Computed values

Task: estimate the the RPA on a surface (on PBE's orbitals, with r2SCAN+rVV10's relaxation) result for Be2C in Fm-3m.
Answer: RPA surface energy 1.65 J m-2